Simulation summary

crystal & space group & system & functional & electron work function [eV] \\
\hline
LaPd2Ga2 & P4/nmm & (100)-oriented surface, 8.8 Å thick film & WC & 3.66 \\
Sc6Zn5Si & Cmmm & (010)-oriented surface, 21.0 Å thick film & DFT (PBEsol) & 3.93 \\
Mo3IrPt2 & P2/m & (100)-oriented surface, 9.7 Å thick film & r²SCAN+SOC & 5.11 \\
TiNbCAs & P-6m2 & (11-20)-oriented surface, 4.9 Å thick film & DFT (PBEsol) & 4.18 \\